Computed values

crystal; symmetry; system; theory; shortest interatomic distance involving Ta [angstrom]
M'-YTaO4; P2/c, #13; Pc starting geometry; PBEsol; 1.876
ScTaO4; C2/c, #15; -; PBE; 1.885
Ta2Se5; P2/m, #10; -; PBE; 2.479
1T'-TaTe2; C2/m; -; PBE+D3(BJ); 2.671
Ta2S5; C2/m, #12; -; r2SCAN; 2.260
M'-LuTaO4; -; -; r2SCAN; 1.874